| Formula | Space group | Case | Functional | Remark | Result |
|---|---|---|---|---|---|
| amorphous In-Zn oxide (In:Zn = 2:1) | - | In atom (bonded to 5 O; 2.83 Å from the defect) at an O vacancy (charge +2; the missing O was bonded to 3 In and 1 Zn; nearest metals In at 2.3 Å, In at 2.5 Å, In at 2.6 Å, In at 2.8 Å and Zn at 2.9 Å) | LAK on r²SCAN geometries | such values missed their lab check, which had only other elements; a learned potential made the glass; includes a lasting rearrangement of the glass | quadrupole coupling constant C_Q of ¹¹⁵In 165 MHz |
| α-quartz GeO2 | P3121 | F on O's site next to Si on Ge's site, charge 0, spin 1/2, about C1 symmetry, nucleus: O with 2 Ge at 1.74 to 1.78 Å, 1.78 Å from the atom with the most spin | r²SCAN on HSE06 geometries | this charge is never the stable one | eQV_zz/h at the ¹⁷O nucleus -6.57 MHz; N↑ − N↓ in the atom's Voronoi cell 0.125 electrons |